Simulation summary

crystal	space group	case	theory	remark	result
Hf$_{2}$MoN$_{2}$Ti	Amm2	-	optB88-vdW	-	density of states within about 0.4 eV of the Fermi level 0.550 states/eV per atom
cubic BaNbO$_{3}$	-	germanium atom occupying a niobium lattice site ($\mathrm{Ge_{Nb}}$), 1 in every 8 substituted	HSE06	doubtful	substitution energy 4.20 eV
BaMn$_{2}$O$_{14}$Si$_{4}$Sr$_{2}$	C2	neutral missing manganese atom ($\mathrm{v_{Mn}}$) (10-fold site), calculated in a cell of 46 atoms	PBEsol	-	net spin moment of the cell 9 μB; largest spin moment on one atom 2.499 μB
Heusler AlCu$_{2}$Ti	-	rhenium atom occupying a copper lattice site ($\mathrm{Re_{Cu}}$), dopant: Re, 25%	WC	-	density of states within about 0.4 eV of the Fermi level 0.547 states/eV per atom